Sr2CuAuIn4 in Amm2 by vdW-DF-cx (remark: doubtful) -> density of states within about 0.2 eV of the Fermi level 0.431 states/eV per atom
Mn2PbCl6 in No. 162 by DFT-LDA -> largest spin moment on one atom 4.280 μB
InAlGa4N6 in No. 146, +2% equibiaxial strain in (11-20) by LMBJ -> calculated band gap 2.69 eV
Pt3V in No. 139, lattice parameters set to VAg3 values by HSE06 hybrid DFT -> density of states within about 0.2 eV of the Fermi level 0.645 states/eV per atom, spin polarisation near the Fermi level 54.80 %, largest spin moment on one atom 2.163 μB; vs experimental value: unstrained Pt3V (phase not stated): ordered moment = 1 μB (for V, 1.7 K, atomically ordered)
Pt4Sr3BaTe4 in No. 12, -0.5% strain applied along the [010] axis by r2SCAN meta-GGA -> longest distance from Ba to its first shell of neighbours 3.521 Å, mean transverse strain 0.194 %
C14H16Cu2N8S4 in No. 2, under 0.5 GPa by r2SCAN+D3(BJ) -> longest distance from C to its first shell of neighbours 1.437 Å, change in volume -3.285 %
AlB2-type manganese diboride in No. 191, [1-100], [0001] shear strain component = +1.12% by HSE06 hybrid DFT -> net moment 0.00 μB/atom; vs experimental value: unstrained MnB2 (AlB2 type, P6/mmm): saturation moment per atom = 0.0833 μB (bulk magnetic measurements)
FeNbAs in No. 189 by HSE06 hybrid DFT (remark: not the ground state; doubtful: it relaxed to a cell whose proportions differ from the given one's by over 8%) -> density of states within about 0.2 eV of the Fermi level 0.311 states/eV per atom, spin polarisation near the Fermi level 7.59 %, largest spin moment on one atom 2.780 μB
C7H5BrS2 in No. 4 by rVV10 (remark: doubtful) -> mean electron mass 3.11 m_e
CH7P7Se4 in No. 7 by DFT-LDA -> hole mass (harmonic mean over directions) 1.390 m_e
CoPtO2 delafossite, +3% strain applied along the [0001] axis by r2SCAN meta-GGA -> mean transverse strain -0.785 %
BiScCa2O6 in No. 225 by TM (remark: doubtful) -> mean electron mass 0.39 m_e